Simulation summary

1. tetragonal PTO, Ga_Pb, 25% Ga doping: r²SCAN (remark: doubtful: the result may have an error that comes from the set-up or the analysis) ⟨d_NN⟩ (dopant site, 8-fold coordination) 2.557 Å
2. NiO6PtSr2 (space group #148): LDA average DOS within approximately ±0.2 eV of the Fermi level 0.605 states/eV per atom
3. lanthanum tantalate (LaTaO4) (space group #88), (101) facet, 14.6 Å slab: GGA-PBEsol EA 1.09 eV
4. AlCu2Pt (space group #123), neutral Va_Al, 32-atom supercell, referenced to the pure elements: GGA-PBEsol ΔE_f 1.90 eV